DFT results

Crystal	System	Method	Remark	Result
reaction Si2Cl6* → 2 SiCl3* on Ni-terminated δ-Ni2Si(100) (axes b < a < c) precovered with 1.9 CH2CHCH2 per nm²	1.05 nm² of surface per periodic cell	harmonic transition-state theory on r²SCAN+rVV10//rev-vdW-DF2	the same calculation in rev-vdW-DF2 missed its lab check on clean surfaces' barriers; the barrier may be too high, as the path starts above the reactants' lowest state; the layer rearranges into a higher form than its reference, and a lower one may exist; may be too fast, as any rise to the separated fragments isn't counted	200 °C forward rate constant, log10(k/s⁻¹) -9.5; 300 °C forward rate constant, log10(k/s⁻¹) -5.4; 400 °C forward rate constant, log10(k/s⁻¹) -2.5; log10(sr) at 300 °C, with sr the reactive sticking coefficient without blocking by the layer -12.9
reactant complex (RC) for the ligand-exchange reaction HfHF3 + BH3 → HfH2F2 + BH2F in the gas phase	2S+1 = 1	ωB97X-D3(BJ)	-	molar entropy at 298 K and 1 bar referenced to the isolated reactants -147.5 J/(mol K); r(Hf–B) for the extra bond linking the two reactants 2.30 Å; MBO of the extra Hf–B bond between the two reactants 0.55; r(Hf–H) for the extra bond linking the two reactants 2.15 Å; MBO of the extra Hf–H bond between the two reactants 0.27; r(H–B) for the extra bond linking the two reactants 1.25 Å
slab model of the monoclinic HfO2 (001) surface (P21/c, free-standing, 6 cation layers)	1 Y (on Hf) + 1 H (interstitial) per 53 Å² 2×1 cell, clean faces, dopants at the film centre	r²SCAN on r²SCAN+rVV10 geometries	not checked against measurements	E_sol relative to bixbyite Y2O3 and H2O (taken up) and monoclinic HfO2 (given off) 0.354 eV per Y; unsigned change in vacuum-level step relative to the undoped film 0.28 eV
the aqueous cleavage of the Si-N bond of Si(OSiH3)3-NHSiH3 (a cluster model of silicon oxynitride) by H2PO4⁻	3 further explicit waters, etchant at 1 mol/L, associative path	ωB97M-V/SMD//B3LYP-D4	this method missed its lab check; ωB97M-V's Si-N barriers are far below those from measured etch rates	ΔG‡ component at 25 °C from the electronic energy in vacuum -84.7 kJ/mol; continuum solvation component of the Gibbs free energy barrier at 25 °C 75.5 kJ/mol; vibrational zero-point term in the activation Gibbs energy at T = 25 °C 6.1 kJ/mol; thermal enthalpy part of the Gibbs energy barrier at 25 °C -6.4 kJ/mol; entropy term (-TΔS) of the free energy barrier at 25 °C 74.7 kJ/mol